crystal & symmetry & case & theory & DOS within ~0.4 eV of E_F [states/eV per atom] & spin polarization P close to the Fermi level [%] & max. atomic spin moment m_s [Bohr magnetons] \\
\hline
Co3RuAg6Cu6 & Pm & +1% uniaxial strain along [100], other dimensions held & HISS & 0.256 & -16.12 & 2.169 \\